First-principles data

thermal ALD of TiSi2 on Si-terminated C54-TiSi2(111) from Ti(CH3CH(CH3)O)4, then SiCl4, then H2 (doses: 10 Pa for 2 s then 100 Pa for 10 s then 100 Pa for 10 s, with 5 s purges) was studied in a mean-field microkinetic model on RPBE//rev-vdW-DF2 (worse than guessing on published processes) (remark: this model missed its lab check; the model has no sink for the precursor's carbon, so any that stays limits growth; saturation is unsure, as dense layers rebuild the surface; no growth of TiSi2; that may be false, as this functional puts deposition too far uphill), where its net growth per cycle of silicon at a deposition temperature of 400 °C equals 0.00 atoms/nm² and its net growth per cycle of titanium at a deposition temperature of 400 °C equals 0.00 atoms/nm².
the thermal ALD cycle WBr5 → purge → SiH3CH3 → purge for WSi2 on Si-terminated WSi2(112) of the tetragonal phase (doses: 10 Pa for 2 s then 100 Pa for 10 s, with 5 s purges) was studied in a mean-field microkinetic model on optB88-vdW//rev-vdW-DF2 (worse than guessing on published processes) (remark: this model missed its lab check; growth from the precursor alone may be false; some by-products' volatility is assumed; saturation is unsure, as dense layers rebuild the surface; no growth of WSi2; that may be false, as this functional puts deposition too far uphill), where its net growth per cycle of silicon at a deposition temperature of 100 °C equals 0.00 atoms/nm² and its net growth per cycle of tungsten at a deposition temperature of 100 °C equals 0.00 atoms/nm².